Al3Sc (Pm-3m), L12 structure, under a constant hydrostatic pressure of 4 GPa, in tension along [111], other stresses relaxed, stress and strain counted from the hydrostatic state
functional: DFT-r2SCAN
remark: past the first instability in r2SCAN
spacing of the Al-Al neighbours stretched most by the load at 17.5% strain in tension: 3.177 angstrom
spacing of the Al-Al neighbours stretched most by the load at 20% strain in tension: 3.226 angstrom
spacing of the Al-Al neighbours stretched most by the load at 22.5% strain in tension: 3.276 angstrom
spacing of the Al-Al neighbours stretched most by the load at 25% strain in tension: 3.326 angstrom
spacing of the Al-Al neighbours stretched most by the load at 27.5% strain in tension: 3.376 angstrom
spacing of the Al-Al neighbours stretched most by the load at 30% strain in tension: 3.427 angstrom

oxygen interstitial close to the SiO<sub>2</sub>/Si<sub>3</sub>N<sub>4</sub> interface, depth of 1.4 Å in amorphous Si<sub>3</sub>N<sub>4</sub> from interface 2, 2 Si neighbor(s) in charge state +2, 2 Si neighbor(s) in charge state -2
functional: TASK
remark: one site in one model; includes a wider rearrangement of the stack; the defect moves or rebonds away from this site; not converged with the cell's size; its depth differs with its charge; the same calculation in HSE06 missed its lab check
Hubbard U of the defect level, U_eff, with q = +1 as the middle charge state: 0.86 eV

amorphous indium gallium zinc oxide with an atomic ratio of In:Ga:Zn = 2:3:1, Zn atom (bonded to 4 O; 3.35 Å from the defect) at an O vacancy with one H 5.5 Å away (charge +1; as H on metal; the missing O was bonded to 1 In and 2 Ga; the metals nearest to the vacant site are Ga at 1.8 Å, Ga at 2.1 Å, In at 2.3 Å, Ga at 2.8 Å and Ga at 3.3 Å)
functional: LAK on r2SCAN geometries
remark: such values missed their lab check; a learned potential made the glass
⁶⁷Zn C_Q: -22.2 MHz

Cu9 Mg2 Y1 (P6<sub>3</sub>/mmc), structure optimized with r2SCAN
functional: LAK
average Fermi velocity: 5.79 ×10⁵ m/s

amorphous In-Zn-O with In:Zn = 5:1, Zn atom (bonded to 5 O; 3.79 Å from the defect) at an O vacancy (charge +2; the missing O was bonded to 4 In; nearest metals In at 2.3 Å, In at 2.7 Å, In at 2.7 Å, In at 2.9 Å and In at 3.5 Å)
functional: LAK on r2SCAN geometries
remark: such values missed their lab check; a learned potential made the glass; includes a lasting rearrangement of the glass
⁶⁷Zn C_Q: -16.9 MHz

initially bare α-quartz SiO2(0001), closed by siloxane bridges, after replacing 2.8 O per nm² by S, 1.44 nm² slab cell
functional: rev-vdW-DF2//r2SCAN+rVV10
E<sub>vac</sub>(modified) − E<sub>vac</sub>(unmodified), each relative to the potential deep in the slab: -0.13 eV

aqueous cleavage of the Si-O bond of SiF-O at a corner of the cube Si8O12, whose other corners bear H (a cluster model of SiO2) by HF with H3O⁺, associative mechanism, 3 additional explicit waters, preformed etchant complex at 1 mol/L
functional: r2SCAN-D4/SMD//B3LYP-D4
remark: this method missed its lab check; the change with temperature is unreliable
lg(k/s⁻¹) per bond from Eyring theory at 80 °C and c(preassociated etchant) = 1 mol/L: 0.1

free-standing 2H-MoS<sub>2</sub> monolayer with Ca at the Mo site
functional: DFT-HSE06
remark: a charge is only barely stable; such values missed their lab check
(+/0) charge transition level above the VBM: 0.05 eV
(+/0) charge transition level below the CBM: 2.17 eV
defect level ε(+1/0) with respect to the vacuum level: -6.32 eV
(-/2-) charge transition level above the VBM: 2.08 eV
(-/2-) charge transition level below the CBM: 0.14 eV
defect level ε(-1/-2) with respect to the vacuum level: -4.30 eV

alpha-Al<sub>2</sub>O<sub>3</sub>, tungsten at an interstitial site (W<sub>i</sub>), total magnetic moment 1 μB for q = +3 and 2 μB for q = +2, metastable configuration at q = +3
functional: DD-r2SCAN
remark: one charge is never the lowest (negative U); the same atoms are lower as another defect
(3+/2+) charge transition level above the VBM: 4.10 eV
(3+/2+) charge transition level below the CBM: 6.04 eV

gas-phase formation of Sn(C<sub>2</sub>H<sub>5</sub>)<sub>2</sub>Cl<sub>2</sub> and Zn(C<sub>2</sub>H<sub>5</sub>)Cl from Sn(C<sub>2</sub>H<sub>5</sub>)Cl<sub>3</sub> and Zn(C<sub>2</sub>H<sub>5</sub>)<sub>2</sub> via ligand exchange
functional: ωB97X-D3(BJ)
length of the first reactant's tin–chlorine bond undergoing reaction: 2.30 angstrom
MBO of the reacting Sn–Cl bond in reactant 1: 1.00
Sn partial charge in the first reactant (Hirshfeld scheme): 0.54 e
bond distance d(Zn–C) (reactant 2, reacting bond): 1.96 angstrom
Zn–C Mayer bond order in the second reactant (reacting bond): 0.97
q(Zn) (Hirshfeld, second reactant): 0.48 e

aqueous-phase [Ce(C<sub>2</sub>H<sub>5</sub>O<sub>7</sub>P<sub>2</sub>)(H<sub>2</sub>O)<sub>6</sub>], dodecahedral, doublet, ligand bound by 2 phosphoryl O, protonated at alcohol O and phosphoryl O; ligand, in any protonation state: 1-hydroxyethane-1,1-diphosphonate
functional: B3LYP-D4/C-PCM with 12 explicit outer waters
Ce–O(ligand phosphoryl) bond distance (mean): 2.401 angstrom
average Ce–O distance to the coordinated water molecules: 2.623 angstrom
number of H-bonds donated by the solute to the outer waters: 9
n<sub>HB</sub> accepted from outer-shell waters: 9

Al1 N1, complex formed by a hafnium-on-aluminum substitution and a hafnium-on-aluminum substitution (Hf<sub>Al</sub>–Hf<sub>Al</sub>), charge 0, spin 1, about Cs symmetry, nucleus: Al with 4 N at 1.85 to 1.90 Å, 3.03 Å from the atom with the most spin
functional: DFT-HSE06
remark: the ground state is unsure; the isotropic part lacks core polarization
isotropic component of the aluminum-27 hyperfine interaction: 7.35 MHz
²⁷Al anisotropic hyperfine constant b (A∥ = a + 2b): -0.52 MHz

amorphous Ga2O3, O atom (bonded to 3 Ga at 1.87 to 1.97 Å), defect-free, quenched sample 8
functional: HSE06 on r2SCAN geometries
remark: such values missed their lab check; a learned potential made the glass
¹⁷O C_Q: 5.74 MHz

adsorbate-free monoclinic ZrO<sub>2</sub>(001) surface, ordered monolayer of the alcohol C4H10O (R-OH → RO* + H*, R = butyl, H* on a surface anion), surface density 2.48 molecules per nm², 2 in each cell
functional: BEEF-vdW on rev-vdW-DF2 geometries
remark: this kind of calculation missed its lab check; such changes were mostly too negative; the surface may rebuild to a lower form
coating-induced vacuum level shift without band bending: -0.95 eV

reactant complex of the gas-phase protolysis Cu(hfac)(cod) + HCl → Cu(cod)Cl + Hhfac, singlet; Hhfac: hexafluoroacetylacetone (enol), cod: 1,5-cyclooctadiene, hfac: hexafluoroacetylacetonate
functional: ωB97X-D3(BJ)
d(Cu–O) for the bond broken by the reaction: 2.01 angstrom
Cu–O Mayer BO (bond cleaved in the reaction): 0.72
d(H–Cl) for the bond broken by the reaction: 1.30 angstrom
H–Cl Mayer BO (bond cleaved in the reaction): 0.93
distance between the Cu and Cl atoms that become bonded in the reaction: 4.02 angstrom
MBO(Cu–Cl) for the bond formed during the reaction: 0.03

tetragonal (P42/nmc) ZrO2 with Si on 3.12% of the cation sites and Ti on 3.12% of the cation sites, stress-free, one quasi-random Zr30SiTiO64 cell
functional: DFT-HSE06
remark: not checked against measurements
theoretical bandgap (counting any defect levels): 5.16 eV

hydrogen-terminated silicon (100)-(2×1) with one hydrogen atom at each end of every dimer, band of the antisymmetric N-C stretch of CH3 bonded to N (mixed with the rock of CH3 bonded to N; one mode per cell) at the reacting site after the step Si-H* + Mo(NtBu)2(NMe2)2 → Si-Mo(NtBu)2(NMe2)* + HNMe2, 1.2 nm² per periodic cell
functional: rev-vdW-DF2
remark: the product may have lower forms
ω<sub>harm</sub>: 1143 cm⁻¹

hexagonal La<sub>2</sub>O<sub>3</sub> with a bare (0001) surface, O atom (in CHO2; bonded to C, and to 2 La of the surface) of reacted HCOOH (split into CHO2 (on La) and H (on O)), at a coverage of 0.83/nm²
functional: HSE06 ΔSCF on r2SCAN+rVV10 geometries
remark: its lab check passed, but had no case like this; the substrate's O line converged slowly; other products may be lower; a little less sure, as it converged slowly
XPS chemical shift of O 1s from the substrate component: 3.20 eV

a single Al adatom on Al(111) with Ga in a quarter of its top layer
functional: transition-state theory on r2SCAN+rVV10
remark: not checked against measurements; the added element's arrangement is assumed; the prefactor is assumed, and may be tenfold off
adatom-surface atom exchange rate per path at 25 °C: 43000 s⁻¹
adatom-surface atom exchange rate per path at 100 °C: 1.6e+06 s⁻¹
adatom-surface atom exchange rate per path at 250 °C: 1e+08 s⁻¹
adatom-surface atom exchange rate per path at 400 °C: 1e+09 s⁻¹

near-interface Ga_Hf in an a-HfO<sub>2</sub>/a-InGaZn<sub>4</sub>O<sub>7</sub> stack, within a-HfO<sub>2</sub>, 2.1 Å beyond interface 2, first shell of 8 O
functional: TASK
remark: one site in one model; a metastable level in HSE06; the glass itself may hold the carrier; the same calculation in HSE06 missed its lab check
0/-1 CTL referenced to the VBM of amorphous InGaZn<sub>4</sub>O<sub>7</sub>: 0.67 eV

ZrSiO<sub>4</sub> in non-crystalline form, reaction Si-O + NH3 → Si-NH2 + H-O of one molecule with one Si-O bond, for cleavage of one typical Si–O bond of length 1.64 Å, Si center bound to 4 O, departing O bound to 1 Si and 2 Zr, angles at O of 113° and 132° to the bond
functional: r2SCAN+rVV10
remark: this method missed its lab check on reaction energies; a learned potential made the glass; other bonds change too; the search is unsure in glasses with a metal
energy of the product minus that of the free molecule plus the empty glass: 1.08 eV

a-HfO<sub>2</sub> (6.7 F/nm²), O atom (bonded to H and C, and to Hf of the surface; donating an H bond to F) of intact adsorbed EtOH, at a coverage of 0.84/nm²
functional: HSE06 ΔSCF on r2SCAN+rVV10 geometries
remark: not checked against measurements; one small patch, and a learned potential made the glass; the surface is metastable, as it has a lower form; a bond of the surface opens
O 1s BE shift relative to O bonded to H and C in gaseous ethyl alcohol: 0.51 eV

lattice diffusion of Ru in fcc Cu
functional: DFT-r2SCAN
remark: this method missed its lab check
activation energy for diffusion (including any defect formation energy): 2.39 eV

an O vacancy with added 2 H near the interface of amorphous La2O3 on amorphous SiO2, 0.5 Å into the amorphous La2O3 from interface 1
functional: TASK
remark: one site in one model; shallow levels aren't counted; the passivant doesn't stay bonded at the defect; includes a wider rearrangement of the stack; its depth differs with its charge
equilibrium trap charge state with E<sub>F</sub> at E<sub>v</sub> of a-La<sub>2</sub>O<sub>3</sub>: 4 e
charge state of lowest formation energy at the conduction band minimum of amorphous La<sub>2</sub>O<sub>3</sub>: 0.00 e